According to our DFT code (PBEsol), TiN: the TiN(001) surface with 2 O and 1 H added, and 1 N removed, structure 5b3687 has an E − E$_{initial}$ of 0.39 eV. At the r²SCAN+rVV10 level, LaRhAs in P4/nmm shows a site magnetic moment (max.) of 0.54 μB, a volume magnetization μ$_{0M}$ of 0.17 T, an absolute spin polarisation at the Fermi level of 11 % and a FM stabilisation energy against the most favourable competing order of 14 meV per magnetic atom. According to DFT-r2SCAN, SrHg2F6 in P-3m1 has a magnetization M of 0.00 μ_B/atom. According to r²SCAN+rVV10, MgZnO$_{2}$ in P3$_{1}$21 (remark: no self-trapped carrier was found) has a hole self-trapping energy of 0.00 eV. According to DFT-PBE, the (101) face of Ti$_{2}$Rh in I4/mmm has a work function Φ of 3.31 eV. At the DFT-r2SCAN level, LiBeN in P4/nmm shows a mean sound velocity (Debye average) of 6.70 km/s, a maximum speed of sound in any direction of 12.05 km/s, a speed of the slowest acoustic mode in its slowest direction of 4.63 km/s, a Z$_{ac}$ (polycrystalline) of 24.2 MRayl and a Cahill–Watson–Pohl κ$_{L}$,min at T = 300 K of 1.91 W/m·K. At the VASP (PBEsol) level, As-doped MoSe$_{2}$ (10^15.8 cm⁻³) grown at 1100 °C with an anion share of 0.4 shows a log₁₀(p/cm⁻³) of 15.79 and a dopant supersaturation of -1.30 eV. At the DFT code (PBEsol) level, ZrO2: monoclinic ZrO2 with 3 C and 1 H added, and 2 O removed, in charge state +1, structure 484a7a shows an E − E$_{initial}$ of -0.35 eV. According to DFT-r2SCAN, TbNi3B2 in P6/mmm (remark: 4f moments left out) has a magnetization M of 0.00 μ_B/atom. According to r²SCAN with independent particles and HSE06's gap, at long wavelengths, MgB2H2F6 in P-3 (gap: HSE06, wavelength: 589, thickness: 500) has a zero-frequency IPA refractive index n(0) of 1.35 and an IPA birefringence Δn(0) in the static limit of 0.005. At the DFT-PBE level, the (10-10) face of NbRh$_{5}$ in P-62m shows a work function Φ of 4.46 eV. At the DFT-r2SCAN level, KBiO3 in R-3 shows a mass per unit volume of 5.75 g/cm^3, a decomposition energy (negative if stable) of -56 meV atom⁻¹ and a cohesive energy of 3.62 eV per atom. At the HSE06 defect energies with mass action level, Ta-doped WS$_{2}$ (10^20 cm⁻³) grown at 900 °C with an anion share of 0.6 (remark: an upper limit) shows a decimal logarithm of the compensation charge density in cm⁻³ of 12. According to DFT-PBE, the (010) face of NbSiAs in Cmcm has a work function Φ of 4.96 eV. At the DFT-PBEsol level, 8 um 3C-GaN with 2E15/cm3 doping shows an energy of formation from the binary constituents of 6.5 meV atom⁻¹. According to DD-RSH-CAM with spin-orbit coupling, Li3AgCl4 in P-43m has a calculated difference between the lowest direct and fundamental band gaps (E$_{dir}$ − E$_{g}$) in DD-RSH-CAM of 0.00 eV.